{"compound": "SrGaAl2Si", "space_group": "P-3m1", "system": "+1% uniaxial strain along [1-100]", "method": "RPBE", "electronic DOS in a window of about ±0.2 eV centered on the Fermi energy [states/eV per atom]": 0.312}
{"compound": "CuAsTe2", "space_group": "R-3m, no. 166", "method": "DFT (PBEsol)", "remark": "doubtful", "mean Fermi speed [10⁵ m/s]": 8.523}
{"compound": "Si5GeN8", "space_group": "Pm", "method": "GFN1-xTB (tight binding)", "hole effective mass (harmonic mean over directions) [m₀]": 1.679}
{"compound": "Mn4N", "space_group": "Pm-3m, no. 221", "system": "+2.4% biaxial strain in the (111) plane", "measured": "unstrained Mn4N (Pm-3m): ordered moment = 4 μB (for Mn, corner site)", "method": "DFT (PBEsol)", "remark": "doubtful", "DOS(E_F) [states/eV per atom]": 1.103, "DOS spin polarization near E_F [%]": 60.11, "largest on-site spin moment [Bohr magnetons]": 3.121, "energy difference ΔE with respect to the unstrained lattice [meV/atom]": 16.53, "average in-plane stress (tensile positive) [GPa]": 10.36}
{"compound": "GaInO3", "space_group": "Pnma, no. 62", "measured": "GaInO3 (β-Ga2O3 type, C2/m): band gap = 3.3 eV (approximate)", "method": "DFT-LDA", "calculated energy band gap [eV]": 1.74}
{"compound": "Hf2N2O", "space_group": "C2/c, no. 15", "method": "r2SCAN meta-GGA", "length of lattice vector a [Å]": 9.515, "lattice constant b [Å]": 5.384, "length of lattice vector c [Å]": 5.714, "ρ_calc [g/cm3]": 10.77, "mean NN distance [Å]": 2.077, "conventional unit cell angle β [°]": 122.3}
{"compound": "Ti3B2Si", "space_group": "P63/mmc, no. 194", "system": "-1.6% biaxial strain in the (0001) plane", "method": "CHGNet 0.3.0 (machine-learned potential)", "average volume per atom [A^3/atom]": 12.9}
{"compound": "SnSi4C5", "space_group": "R3m", "system": "-1.5% biaxial strain in the (0001) plane", "method": "DFT (PBEsol)", "ε_zz (z normal to the (0001) plane) [%]": 0.379}